Calculated properties

Formula  Functional  Remark  Schottky barrier height for electrons [eV]  Schottky barrier height for holes [eV]
rhombohedral Ti2O3(11-20)/rock-salt MgO(100) Schottky contact  r²SCAN+rVV10 with HSE06 band edges  this method failed a lab check: a barrier's change between two metals on one substrate  2.45  4.24
1L-TiS3/Al(111)  r²SCAN+rVV10 with HSE06 band edges  the sheet didn't stay whole; this method failed a lab check: a barrier's change between two contacts, against spectra  0.167  0.948
CdTe(001)–YSi interface  r²SCAN with HSE06 band edges  this method failed a lab check: a barrier's change between two contacts on one III–V crystal; this method failed a lab check: a barrier's change between two nitrides or other such compounds on Si or Ge  0.27  0.97
TiGe2 on α-Ga2O3(0001)  r²SCAN with HSE06 band edges  this method failed its lab check  0.43  4.20